Computed values

We ran PBE+D3 on NH4HPI3 (P-1) and found that its volumetric mass density is 3.53 g/cm3.
We ran r²SCAN on Ra2GdBiO6 (P6_3mc) and found that its volumetric mass density is 8.36 g/cm3, its E_compound − E_competing phases is 104 meV per atom and its atomisation energy per atom is 5.10 eV/atom.
We ran GGA-PBE on Zr2TaC2H2 (R-3m) and found that its volumetric mass density is 8.58 g/cm3, its E_compound − E_competing phases is -57 meV per atom, its atomisation energy per atom is 6.57 eV/atom and its density of states at the Fermi level is 0.26 per eV per atom.
We ran r2SCAN+U on Co3F8 (C2/m) and found that its volumetric mass density is 4.15 g/cm3 and its E_compound − E_competing phases is 29 meV per atom.
We ran r²SCAN on Sr3P4O13 (P1) and found that its volumetric mass density is 3.49 g/cm3, its E_compound − E_competing phases is 44 meV per atom and its atomisation energy per atom is 5.64 eV/atom.
When LiMn2Ge2 (I4/mmm) is calculated with r²SCAN, the volumetric mass density is 4.93 g/cm3, the E_compound − E_competing phases is 77 meV per atom, the atomisation energy per atom is 3.32 eV/atom and the density of states at the Fermi level is 0.41 per eV per atom.
When CoFeReO6 (P42nm) is calculated with r2SCAN+U, the volumetric mass density is 6.85 g/cm3.
We ran r²SCAN on Rh2CoSb (I4/mmm) and found that its volumetric mass density is 11.02 g/cm3, its atomisation energy per atom is 4.78 eV/atom and its density of states at the Fermi level is 0.30 per eV per atom.